K2HfH2F4 (Amm2) | LDA (remark: doubtful: the cell and its end members may not have kept one structure) | mixing enthalpy with respect to P6̄2m K₂HfH₆ and P6̄2m K₂HfF₆ 5.966 meV/atom